Formula	Space group	Functional	Remark	Formation energy [eV/atom]
La2B3C	Imm2	PET-OMAD-S (machine-learned potential)	-	-0.17
Al2Ga2BP5	R3m	rev-vdW-DF2	doubtful: it includes the strain energy of another functional's geometry	-0.36